crystal; symmetry; case; functional; density of states within about 0.2 eV of the Fermi level [states/eV per atom]; mean Fermi velocity [10⁵ m/s]; energy relative to the unstrained cell [meV/atom]; uniaxial stress, positive in tension [GPa]
beta-ZrSi; Cmcm; +2.25% uniaxial strain along [100]; GGA-PBEsol; 0.271; 4.744; 4.431; 3.750